With DFT-r2SCAN, we obtain for oxygen vacancy in amorphous Sn–Zn–O (Sn:Zn = 1:2) (Fermi level at the conduction band minimum, against ½O2) (remark: a learned potential made the glass; not checked against measurements; some of its traps are shallow in r2SCAN, and may ionise in a larger cell) a standard deviation over sites of the formation energy (charge 0) of 0.31 eV.

With HISS, we obtain for a single Cl-for-O substitution in an amorphous oxide with cation composition In:Ga:Zn = 4:2:3 (Fermi level at the conduction band minimum, against ½Cl2 and ½O2) (remark: a learned potential made the glass; not checked against measurements; some of its traps are shallow in r2SCAN, and may ionise in a larger cell) a standard deviation over sites of the formation energy (charge -1) of 0.80 eV.

Calculations on N on O's site in amorphous Ga-Zn oxide (Ga:Zn = 1:1) (Fermi level at the conduction band minimum, against ½N2 and ½O2) with HISS (remark: a learned potential made the glass; not checked against measurements, and a related check on crystals missed; a single hole may be bound too weakly) yield a standard deviation over sites of the formation energy (charge 0) of 0.22 eV.

With HISS, we obtain for a-In-Ga-Sn-O (In:Ga:Sn = 1:1:1) containing an H_i defect (Fermi level at the conduction band minimum, against ½H2) (remark: a learned potential made the glass; not checked against measurements) a standard deviation over sites of the formation energy (charge +1) of 0.36 eV and a standard deviation over sites of the formation energy (charge -1, counting only the hydride at -1) of 0.36 eV.